DFT results

M08-HX run on Ba2Ag2ZnO2Se2 (I4/mmm, #139) finished: calculated min. direct gap = 4.321 eV
DFT-PBEsol run on HfAgZn6 (P4/mmm, #123) finished: calculated band-gap energy = 0.00 eV
GFN1-xTB (tight binding) run on hexagonal-diamond Ge (P63/mmc), +4.5% biaxial strain in the (11-20) plane finished: ΔE vs. the undeformed cell = 37.51 meV per atom, average in-plane stress (σxx + σyy)/2 (tensile > 0) = 5.065 GPa
PET-MAD-S 1.6 (machine-learned potential) run on La4Rh2Cu3Au (Cm, #8) finished: cell volume per atom = 22.4 Å³/atom